Calculated properties

Within r2SCAN+rVV10 shifted to the HSE06 gap, the sodium silver neodymium iodide Na2AgNdI6 [#146] is found to have an ordinary refractive index at 589 nm of 2.10 and a refractive index at 589 nm for light polarized along c of 2.01.
Within r²SCAN, TiW3 intermetallic [#71] is found to have an elastic constant C11 of 406 GPa, an elastic constant C12 of 199 GPa, an elastic constant C13 of 185 GPa, an elastic constant C22 of 373 GPa, an elastic constant C23 of 201 GPa and an elastic constant C33 of 357 GPa.
Within r²SCAN, PaCeAsN2 [#107] is found to have an electron occupation of the 5d subshell per cerium atom of 1.7, a VBM-referenced center of mass of the occupied Ce 5d partial DOS of -3.35 eV, an electron occupation of the 4f subshell per cerium atom of 1.0, a VBM-referenced center of mass of the occupied Ce 4f partial DOS of -1.67 eV, an electron occupation of the 6d subshell per protactinium atom of 2.0 and a VBM-referenced center of mass of the occupied Pa 6d partial DOS of -3.71 eV.
Rb2AgCrS4 [Fddd] was studied in r2SCAN+rVV10, where its highest spin moment in any atom-centred sphere equals 1.08 μB.